Compound & Case & Method & Remark & Log10 of the net rate per site in s⁻¹, ignoring competing reactions (150 °C) & Log10 of the net rate per site in s⁻¹, ignoring competing reactions (250 °C) & Log10 of the net rate per site in s⁻¹, ignoring competing reactions (350 °C) & Log10 of the net rate per site in s⁻¹, ignoring competing reactions (450 °C) \\
\hline
amorphous Al2O3 with 7.2 OH per nm² & reaction BuNH2* → BuNH2 at a full inhibitor layer of butylamine (bound by BuNH2 + OH* → C4H10N* + H2O; 3.6 per nm²), 1.11 nm² cell & transition-state theory on rev-vdW-DF2//r2SCAN+rVV10 & r2SCAN+rVV10 missed its lab check on layers' densities and losses; no saddle was found; one patch of a glass that a learned potential made; other bonds change too; the loss may only thin the layer; the slab has a lower form & 6.1 & 8.0 & 9.3 & 10.3 \\